Computed values

GeSiO4 (P21), (001) surface, 21.1 Å film by PBEsol → average distance from each atom to its closest neighbor 1.666 angstrom, slab thickness d between the centres of the outermost atoms 20.67 angstrom, minimum distance between any two atoms 1.630 angstrom